First-principles data

Zn2Cd2SSe2Te (space group Cm)
functional: optB88-vdW
remark: doubtful: it includes the strain energy of another functional's geometry
alloy formation enthalpy from the Cm parent compounds Zn4SSe2Te and Cd4SSe2Te: 10.77 meV/atom